Computed values

Mn (space group P6/mmm, #191) by OFR2 → DOS within ~0.4 eV of EF 1.197 states/eV per atom
Sc2NiPd (space group P4/mmm, #123), superlattice with 4/4 periodicity by r²SCAN → DOS within ~0.4 eV of EF 0.627 states/eV per atom
TiNb (space group Pmmn, #59) by HSE → DOS within ~0.4 eV of EF 1.252 states/eV per atom
Mo2CoCu (space group Pmm2, #25) by HSE → DOS within ~0.4 eV of EF 0.560 states/eV per atom